TM predicts that Ta5NbCN2 [P3m1] (remark: doubtful: it includes the strain energy of another functional's geometry) has a formation enthalpy of -0.83 eV atom⁻¹.
PBEsol on HSE06 bands + SOC predicts that CsBaSb [P4/nmm] has a mean mobility of electrons over crystal directions at 300 K of 132.6 cm² V⁻¹ s⁻¹, a μ_n (⊥ c, T = 300 K) of 136.6 cm² V⁻¹ s⁻¹ and an electron mobility along the c axis at 300 K of 124.5 cm² V⁻¹ s⁻¹.